DFT results

With MS-PBEl, we obtain for a neutral C vacancy (next to 1 Ta and 5 Ti) in TaTi3C4 (Cmmm) (48-atom cell) a density of states within about 0.4 eV of the Fermi energy of 0.224 states/eV per atom. With mTASK, we obtain for the point defect C(N)^{0} (site 2 of 4) in Zr3Nb5C4N4 (No. 1) (32-atom simulation cell) a density of states within about 0.4 eV of the Fermi energy of 0.292 states/eV per atom. Calculations on a neutral Sr interstitial in Sr5Ag3 (Fmmm) (32-atom cell) with r2SCAN meta-GGA yield a density of states within about 0.4 eV of the Fermi energy of 0.711 states/eV per atom. Calculations on the point defect Cu(Hf) in rock-salt hafnium nitride (1/27 substitution) with optPBE-vdW (remark: doubtful) yield a density of states within about 0.4 eV of the Fermi energy of 0.270 states/eV per atom. Calculations on Y2PdCuAl4 (No. 38) with DFT (PBEsol) yield a density of states within about 0.4 eV of the Fermi energy of 0.354 states/eV per atom. With DFT (PBEsol), we obtain for the point defect Pt(Cu)^{0} in HfPt6Cu (No. 123) (32-atom simulation cell) a density of states within about 0.4 eV of the Fermi energy of 0.804 states/eV per atom. With r2SCAN meta-GGA, we obtain for HgBa2CuO4 (No. 123) a density of states within about 0.4 eV of the Fermi energy of 0.099 states/eV per atom. Calculations on the point defect F(C) (site 2 of 2) in Ti4C3S (No. 194) (16.7% F doping) with r2SCAN meta-GGA yield a density of states within about 0.4 eV of the Fermi energy of 0.419 states/eV per atom. With r2SCAN meta-GGA, we obtain for the point defect Si(Ge) (7-fold site) in Y2PtAl6Ge4 (No. 166) (1/16 substitution) a density of states within about 0.4 eV of the Fermi energy of 0.212 states/eV per atom. Calculations on NbCoTe2 (Cmce) with HSE06+D3(BJ) yield a density of states within about 0.4 eV of the Fermi energy of 0.471 states/eV per atom. Calculations on Ba5Sr4Ca4 (No. 2) with vdW-DF2 yield a density of states within about 0.4 eV of the Fermi energy of 1.457 states/eV per atom. Calculations on Au3In2Bi (No. 63) with r2SCAN meta-GGA yield a density of states within about 0.4 eV of the Fermi energy of 0.361 states/eV per atom. With DFT (PBEsol), we obtain for Sc2RuPd (No. 123) (remark: doubtful) a density of states within about 0.4 eV of the Fermi energy of 0.333 states/eV per atom. Calculations on a neutral Ba vacancy (site 2 of 2) in Ba2NiCu (R3m) (28-atom cell) with r2SCAN meta-GGA yield a density of states within about 0.4 eV of the Fermi energy of 0.783 states/eV per atom. With DFT (PBEsol), we obtain for the point defect N(S) in Sc5Sb3S (No. 162) (1/6 substitution) a density of states within about 0.4 eV of the Fermi energy of 0.706 states/eV per atom. Calculations on La2Ni3MnGe4 (P-4m2) with r2SCAN+rVV10 yield a density of states within about 0.4 eV of the Fermi energy of 0.531 states/eV per atom, a spin polarization near EF of 2.90 % and a maximum local spin moment of 3.781 Bohr magnetons. With DFT (PBEsol), we obtain for Ti2Ru (P4/mmm) a density of states within about 0.4 eV of the Fermi energy of 0.826 states/eV per atom. With DFT (PBEsol), we obtain for the point defect Ta(Pt) (site 3 of 3) in Pt3Al (No. 127) (1/24 substitution) a density of states within about 0.4 eV of the Fermi energy of 0.421 states/eV per atom. Calculations on the point defect V(Ti)^{0} in TiAl7 (No. 225) (32-atom simulation cell) with r2SCAN+rVV10 yield a density of states within about 0.4 eV of the Fermi energy of 0.475 states/eV per atom. Calculations on the point defect He(i)^{0} in B2 YbIn (32-atom simulation cell) with SG4 (remark: doubtful) yield a density of states within about 0.4 eV of the Fermi energy of 0.453 states/eV per atom. Calculations on Al substituting for Ni in Zr2Ni2Ag (P4/mbm) (1 in 12) with DFT (PBEsol) yield a density of states within about 0.4 eV of the Fermi energy of 0.781 states/eV per atom. Calculations on MgY2Cu2 (No. 127) with HSE06 hybrid DFT yield a density of states within about 0.4 eV of the Fermi energy of 0.740 states/eV per atom. Calculations on the point defect Ge(Ga) (4-fold site) in Ba2Au4AgGa3 (No. 115) (1/12 substitution) with MS0 yield a density of states within about 0.4 eV of the Fermi energy of 0.462 states/eV per atom. Calculations on the point defect Ti(V) in vanadium monosulfide (No. 187) (1/18 substitution) with r2SCAN+D3(BJ)-ATM+SOC yield a density of states within about 0.4 eV of the Fermi energy of 0.681 states/eV per atom. With HSE06 hybrid DFT, we obtain for CaAu10Cu2 (P-1) a density of states within about 0.4 eV of the Fermi energy of 0.229 states/eV per atom. Calculations on the point defect Sc(Hf) (site 2 of 3) in Hf3Ta2NbC6 (No. 156) (1/9 substitution) with OFR2 yield a density of states within about 0.4 eV of the Fermi energy of 0.253 states/eV per atom. Calculations on a neutral Pd vacancy (site 2 of 3) in MoPd5 (Cmmm) (36-atom cell) with BLYP yield a density of states within about 0.4 eV of the Fermi energy of 0.950 states/eV per atom. Calculations on MnNiP (No. 189) with DFT-LDA yield a density of states within about 0.4 eV of the Fermi energy of 0.754 states/eV per atom, a spin polarization near EF of -35.85 % and a maximum local spin moment of 2.088 Bohr magnetons. Calculations on the point defect Hf(Ti) in TiMnCu4Ga2 (No. 123) (1/4 substitution) with DFT (PBEsol) yield a density of states within about 0.4 eV of the Fermi energy of 0.372 states/eV per atom, a spin polarization near EF of 5.93 %, a total spin moment ms of the cell of 14.89 Bohr magnetons and a maximum local spin moment of 3.507 Bohr magnetons. With HSE12s, we obtain for BaLaTe2 (No. 166) (remark: doubtful) a density of states within about 0.4 eV of the Fermi energy of 0.395 states/eV per atom. Calculations on Y5SnTe4 (No. 87) with HSE06 hybrid DFT yield a density of states within about 0.4 eV of the Fermi energy of 0.412 states/eV per atom. With HSE06 hybrid DFT, we obtain for Li substituting for V in corundum-type V2O3 (R-3c) (1 in 16) a density of states within about 0.4 eV of the Fermi energy of 0.053 states/eV per atom, a spin polarization near EF of 100 %, a total spin moment ms of the cell of 28 Bohr magnetons and a maximum local spin moment of 1.695 Bohr magnetons.